| formula | symmetry | method | result |
|---|---|---|---|
| Cs₂Cd₂S₃ | C2/m | r²SCAN | lattice thermal conductivity in its best direction at 300 K by the Boltzmann equation in r2SCAN 0.77 W/(m K) |
| Fe₂Ti₂O₇ | C2/m | r2SCAN+U | shear modulus 51 GPa; Young's modulus 138 GPa |
| Ni₂AuTeO₆ | P1 | r2SCAN+U | formation energy -0.90 eV per atom |
| CaRuO₄ | P2/c | HSE | theoretical band gap 1.90 eV |
| SrSc₄O₆ | Cmcm | r²SCAN | volume 12.1 Å³ per atom |
| CuInSeS | Cc | DD-RSH-CAM with spin-orbit coupling | theoretical excess of the least direct gap over the band gap by DD-RSH-CAM 0.00 eV |
| Sc₃Sb₂S | P3̄m1 | r2SCAN+rVV10 | density 5.07 g/cm³; energy above competing phases 55 meV/atom; cohesive energy 4.97 eV/atom; states at Fermi level 0.31 per eV per atom |
| KAuSn | Pnma | r²SCAN | volume 26.8 Å³ per atom |